Simulation summary

Task: estimate the SCAN+rVV10 result for InGaScAsS3 (space group Cm).
Answer: enthalpy of formation -0.9 eV per atom

Q: What does LDA give for YHBr2 (space group P63/mmc) (+1.2% biaxial strain in the (0001) plane)?
A: The atomic volume is 21 A^3/atom.

Q: What does PBEsol give for ZrPtGe (space group #216)?
A: The static dielectric constant ε_0 is 21.

Task: estimate the AM05 result for Ti2Co3Al (space group #123).
Answer: enthalpy of formation -0.5 eV per atom